## Mg2SSe (space group R-3m), +1% biaxial strain in the (0001) plane
DFT-r2SCAN results
a-axis lattice constant: 3.806 Å
lattice constant c: 18.37 Å
ρ: 3.451 g cm⁻³
mean nearest-neighbour distance: 2.662 Å
shortest Mg–X distance (X in the first shell): 2.645 Å
longest Mg bond length in the first coordination shell: 2.712 Å